DFT results

Calculations on the (112) CaPdIn$_{4}$ surface (space group No. 63) with r²SCAN+rVV10 yield a workfunction of 4.01 eV.
With r²SCAN, we obtain for the (11-20) surface of K2BaBi3O9 (space group P-3m1) a workfunction of 5.97 eV.
With r²SCAN, we obtain for the (1$\bar{1}$1) Zr$_{6}$ZnO surface (space group No. 2) a workfunction of 3.67 eV.
Calculations on the (20$\bar{2}$1) Ti$_{6}$Ga$_{2}$N surface (space group No. 164) with r²SCAN yield a workfunction of 3.95 eV.
Calculations on the (110) Hg$_{8}$In surface (space group No. 12) with r²SCAN+rVV10 yield a workfunction of 4.23 eV.
With r²SCAN, we obtain for the (10$\bar{1}$0) Rh$_{6}$Sn$_{4}$B surface (space group No. 194) a workfunction of 4.35 eV.
Calculations on the (102) Nb$_{4}$NiGe surface (space group No. 124) (without spin polarization) with r²SCAN yield a workfunction of 3.94 eV.
Calculations on the (01$\bar{1}$3) Ba$_{3}$O$_{2}$Cl surface (space group No. 164) with r²SCAN yield a workfunction of 2.38 eV.